Computed values

HSE12s run on W3GeSi5 (Fmm2), In substituting for Si (next to 1 Ge, 4 Si and 5 W), 1 in 15 finished: mean density of states in a window of roughly ±0.4 eV centred on EF = 0.169 states/eV per atom
DFT (LDA) run on Ti2CoNi2Si4 (P-3m1), neutral Si-on-Ni antisite, 36-atom cell finished: mean density of states in a window of roughly ±0.4 eV centred on EF = 0.385 states/eV per atom
DFT (LDA) run on WOBr₂I₂ (C2/m, no. 12) finished: mean density of states in a window of roughly ±0.4 eV centred on EF = 0.294 states/eV per atom
hybrid DFT (HSE06) run on Rh₃Bi₂Se₂ (rhodium bismuth selenide) (C2/m, no. 12), substitutional Cl impurity at the Se site, 1 out of 8 finished: mean density of states in a window of roughly ±0.4 eV centred on EF = 0.270 states/eV per atom
hybrid DFT (HSE06) run on Cs2AgAuCl6 (I4/mmm) finished: density = 4.082 g/cm3, mean nearest-neighbour distance = 2.618 Å, cell parameter a = 7.463 Å, length of lattice vector c = 11.44 Å [measured: a = 7.38, c = 11.01 Å (tetragonal perovskite superlattice)]
DFT (PBEsol) run on Au-Cu-In compound Au₁₂CuIn₃ (P4/mmm, no. 123), substitutional Ga impurity at the In site (site 1 of 2), 1 out of 6 finished: mean density of states in a window of roughly ±0.4 eV centred on EF = 0.329 states/eV per atom
HSE12 run on LuHCl, C substituting for H in a sheet, 1 in 8 (remark: doubtful: the run may have ended in a false, metastable or unconverged electronic or spin state) finished: calculated ε(lowest unoccupied) − ε(highest occupied) = 0.627 eV
DFT (PBEsol) run on ordered Rb₀.₅Na₂.₅As (Immm, no. 71) (remark: without LO-TO splitting) finished: top zone-centre optical mode = 238 cm^-1
HSEsol run on (110)-oriented PbBrI surface (Pnma, no. 62), film thickness 10.0 Å finished: electron affinity = 3.28 eV
vdW-DF-cx run on SiSe₂ (P2₁/c, no. 14), substitutional W impurity at the Si site (site 2 of 2), 1 out of 8 (remark: doubtful: it includes the strain energy of another functional's geometry) finished: energy of substitution = 2.58 eV
hybrid DFT (HSE06) run on BaRh2GaAs (I4mm), Bi substituting for As, 1 in 5 finished: mean density of states in a window of roughly ±0.4 eV centred on EF = 0.252 states/eV per atom
DFT (r2SCAN) run on PdNiGe (palladium nickel germanide) (P4/nmm, no. 129), substitutional Sb impurity at the Pd site, 1 out of 8 finished: energy of substitution = 3.28 eV